Q: What does PBEsol give for the N vacancy in β-silicon nitride (N(6h) site, +1 charge state) (remark: its small supercell probably lowers the symmetry; a lower structure may have been missed; this charge state may not be the stable one)?
A: The distance of the 2 nearest-neighbour Si atoms from the vacant lattice site is 1.72 angstrom and the radial distance r from the vacancy centre (3rd nearest Si atom) is 1.83 angstrom.